K2O (dipotassium oxide) (Pnma, no. 62) / r²SCAN / bulk modulus: 29 GPa
Mg3FeRu3Sb2TeO20 (Cmm2, no. 35) / r²SCAN (remark: the magnetic order is undecided) / largest atomic moment: 3.51 μB / magnetisation: 0.12 T / lead of parallel spins over the best other order: 0.0 meV per magnetic atom
Fe2PdS4 (Cm, no. 8) / r²SCAN+rVV10 / formation energy: -0.41 eV per atom
InGaS3 (Cc, no. 9) / G0W0@r²SCAN / calculated excess of the least direct gap over the band gap by G0W0, before the exciton: 0.00 eV
MnSnS2 (Pm, no. 6) / r²SCAN+rVV10 / formation energy: -0.78 eV per atom
Mg2Al2O5 (C2/m, no. 12) / r²SCAN / calculated least direct gap: 5.06 eV
LaCo2B2 (I4/mmm, no. 139), (001) face, without spin polarization / r²SCAN / work function: 1.94 eV
CuRuO3 (R3c) / r²SCAN / formation energy: -0.89 eV per atom
Ti2VTeSe4 (P-1, no. 2) / r²SCAN+rVV10 / volume: 21.6 Å³ per atom
BaFeTe3 (P21/c, no. 14) / r²SCAN / formation energy: -0.83 eV per atom
AlCO4 (P-3) / r²SCAN+rVV10 / formation energy: -2.01 eV per atom
Lu2TiO5 (Pnma, no. 62) / r²SCAN+U / formation energy: -3.73 eV per atom